Calculated properties

[r2SCAN+rVV10//rev-vdW-DF2] surface reaction CH2C(O)CHC(ads) + O(ads) → CHC(O)CHC(ads) + OH(ads) on Mo(110) (remark: the same calculation in rev-vdW-DF2 missed its lab check): energy barrier measured from the isolated adsorbed reactants = 1.63 eV
[optB88-vdW//rev-vdW-DF2] surface reaction Ru(CH2CHCH2)2(ads) + O(ads) → Ru(CH2CHCH2)(ads) + CH2CHCH2O(ads) on Ru(0001) (remark: the same calculation in rev-vdW-DF2 missed its lab check; the path may rise further; a lower path, on which other bonds change too, may exist; the barrier may be far too high, as the path may not begin at the reactant's lowest pose; only an estimate, as no saddle converged): energy barrier measured from the isolated adsorbed reactants = 1.67 eV